First-principles data

## W(110) (bare) against a-Si3N4 terminated by NH2 at 4.3 per nm² and NH at 4.3 per nm², initial uptake of (cyclopentadienyl)trimethoxohafnium after the inhibitor acetic acid (100 Pa; a full layer wherever it stays), precursor at 10 Pa
transition-state theory on optB88-vdW//r²SCAN+rVV10 (no better than guessing on published processes) results
remark: r2SCAN+rVV10 missed its lab check on sticking probabilities; first steps on ideal surfaces, not a film's selectivity; one patch of a glass that a learned potential made; the slab has a lower form; this approach missed its lab check on selectivity; uptake on Si3N4 may be too low; uptake on W(110) is rough
log10 uptake rate on W(110) minus log10 uptake rate on Si3N4 at 150 °C: -19.0
log10 uptake rate on W(110) minus log10 uptake rate on Si3N4 at 250 °C: -15.4
log10 uptake rate on W(110) minus log10 uptake rate on Si3N4 at 350 °C: -13.0